MoB4 (Immm) | MACE-MPA-0 (machine-learned potential) | bulk modulus 273 GPa
ThAsTe (#129) | DFT-r2SCAN | bulk modulus 78 GPa